Simulation summary

- SiC (space group P63mc), stacking fault (3,3) on (0001), 4H polytype, Zhdanov numbers counted towards the Si face: HSE06 on r²SCAN geometries electron potential energy discontinuity at the fault, positive if higher on the cation-face side -0.128 eV
- gaseous SnMe(NH2)2⁺, cation of: diamido(methyl)tin: ωB97M-V//ωB97X-D3(BJ) ground state multiplicity M 1
- Cl substituting for Ti at the coincidence interface of C54 TiSi2(001) with Ti-terminated TiN(111), one solute atom per 1.38 nm², matched at 7:19 surface cells, rotated by 4.2°, TiN strained by -3.1% and -3.6%, with a the shortest axis and c the longest: r2SCAN (remark: not checked against measurements; an idealized interface, with no sites tried inside the TiN; the host has moments that may be an artifact; the interface was relaxed in a higher electronic state; the conductor would break within itself first) energy of segregation to the TiN free surface created by fracture, from a substitutional site in bulk TiSi2 (negative if exothermic) -7.83 eV
- substitutional OH on the Se site in freestanding single-layer 1T-PtSe2: r²SCAN+rVV10 (remark: not checked against measurements) formation energy when neutral (from O2 gas, H2 gas and solid Se) -0.49 eV
- Ga–P bond cleavage in Ga(OH)2(H2O)-PH2 (GaP cluster model) by acetic acid in aqueous solution, 3 further explicit waters, etchant at 1 mol/L, a path on which the metal first binds the new group: B3LYP-D4/C-PCM (remark: this method missed its lab check; the metal has fewer neighbors than in many solids, so may react far more easily than its film; the metal may hold too few waters; ωB97M-V's barriers on metals are below measured ones) Gibbs free energy at 25 °C of the upper point relative to the lower point (points taken from the ωB97M-V barrier) 60.2 kJ mol⁻¹
- CuAu-type InGaAs2, Ga-site vacancy, net spin 1 μB at charge -2 and 0 μB at charge -3: r2SCAN (remark: one charge would lose its carrier to a band; from an extrapolated curve; such values missed their lab check) energy released on relaxing charge state -2 from the equilibrium geometry of charge state -3 to its own 0.08 eV, S (q = -2, from the q = -3 geometry) 7.6
- α-cristobalite SiO2(101) with 4.9 OCH3 per nm², reaction OMe* + BuSH → SBu* + MeOH (BuSH = butanethiol), 1.63 nm² cell, gas at 10 Pa: transition-state theory on ωB97M-V//r²SCAN+rVV10 (remark: r2SCAN+rVV10 missed its lab check on sticking probabilities) Arrhenius activation energy Ea with the adsorbed state as initial state, T = 250 °C 2.00 eV, log10 k_fwd (k_fwd in s⁻¹, adsorbed reactant) at 250 °C -8.1, decadic logarithm of the reverse reaction rate constant, k in s⁻¹, at 250 °C -2.9, log10 of the reactive sticking probability at 250 °C -21.0
- Al in place of one Si atom 1.4 Å below the Si-terminated NiSi2(111) surface: RPBE on rescaled rev-vdW-DF2 geometries (remark: the same calculation in rev-vdW-DF2 missed its lab check on pure metals) ΔE_sub (Al from Al(s), Si to Si(s)) -0.46 eV, segregation energy relative to the equivalent site 4.6 Å below the surface (negative if this site is favored) 0.28 eV
- PF3 adsorbed on Si-terminated tetragonal MoSi2(112), 1.24 nm² cell: r²SCAN+rVV10//rev-vdW-DF2 (remark: not checked against measurements; the surface itself rearranges) adsorption energy per adsorbate averaged over the adlayer, 4.8 per square nanometre, negative if bound -0.60 eV
- aqueous cleavage of the Si-N bond of Si(SiH3)2(NH2)-NHSiH3 (a cluster model of silicon-rich nitride) by acid hydrolysis with H3O⁺, 3 further explicit waters, etchant at 1 mol/L, associative path: r²SCAN-D4/SMD//B3LYP-D4 (remark: this method missed its lab check; the change with temperature is unreliable; ωB97M-V's Si-N barriers are far below those from measured etch rates) per-bond log10 TST rate (rate in s⁻¹) for 1 M etchant at T = 80 °C 9.2, per-bond log10 TST rate (rate in s⁻¹) for 1 M etchant at T = 160 °C 7.9
- HfZrO4 (space group Pc), Co on Hf's site, net spin 2 μB at charge +1 and 3 μB at charge 0, in a metastable form at charge 0: DD-r²SCAN (remark: the same atoms are lower as another defect; such values missed their lab check) energy released on relaxing charge state +1 from the equilibrium geometry of charge state 0 to its own 1.29 eV, S (q = +1, from the q = 0 geometry) 33, effective phonon frequency ħΩ for charge state +1 in the +1/0 configuration coordinate diagram 34 meV, energy released on relaxing charge state 0 from the equilibrium geometry of charge state +1 to its own 1.07 eV, S (q = 0, from the q = +1 geometry) 29, effective phonon frequency ħΩ for charge state 0 in the +1/0 configuration coordinate diagram 31 meV
- bare Ru(0001), reaction Hf(NMe2)4 → Hf(NMe2)3* + NMe2* (Hf(NMe2)4 = tetrakis(dimethylamido)hafnium) at a full inhibitor layer of CF3COOH (bound by CF3COOH → C2O2F3* + ½ H2; 6.3 per nm²), 1.57 nm² cell, gas at 10 Pa: transition-state theory on rev-vdW-DF2//r²SCAN+rVV10 (remark: not checked against measurements; from a constrained structure, not a true saddle; its electronic state is in doubt; the adsorbed precursor is ionized, so this holds only at about one per cell; the inhibitors move aside, over an unknown barrier; with estimated vibrations) log10 k_fwd (k_fwd in s⁻¹, adsorbed reactant) at 250 °C -54.2
- non-crystalline In-Zn oxide of metal composition In:Zn = 1:3, O atom (bonded to 1 In and 3 Zn; 3.89 Å from the defect) at interstitial H (charge +1; as a hydroxyl; nearest metals Zn at 2.5 Å, In at 2.6 Å, Zn at 2.6 Å, Zn at 2.6 Å and Zn at 2.6 Å): LAK on r²SCAN geometries (remark: such values missed their lab check; a learned potential made the glass) ¹⁷O quadrupole coupling C_Q (eQV_zz/h) 2.99 MHz
- Al2O3/Si(001) interface, mean line of the regular Al atoms inside the amorphous Al2O3 in a stack: PBEsol ΔSCF on HSE06 geometries (remark: one small model of the interface) XPS binding energy of Al 2p from the silicon valence-band edge, calibrated to a single measured peak 75.21 eV
- single P-for-Ir substitution 0.8 Å under the terminating Si plane of IrSi(011), axes b < a < c, P relaxes off the site: BEEF-vdW on rescaled rev-vdW-DF2 geometries (remark: the same calculation in rev-vdW-DF2 missed its lab check on pure metals; metastable, as the impurity lies lower away from the site) E_subst for P replacing Ir, with μ(P) = E(PH3, gas) − (3/2)E(H2, gas) and μ(Ir) = E(solid Ir) per atom 1.09 eV
- a shorted capacitor of wurtzite GaN (0001) between C-ended TaC(111) electrodes, 8 cation planes thick, rock-salt TaC strained to fit the film, single domain: r²SCAN+rVV10 (remark: not checked against measurements; an interface reacted) zero-field surface-normal polarization of the local structure at mid-thickness (layered hexagonal P6₃/mmc phase taken as P = 0) 135.8 μC cm⁻², electric flux density at the center of the film 138.4 μC cm⁻², out-of-plane strain at the film center relative to bulk with the same in-plane lattice parameters -0.1 %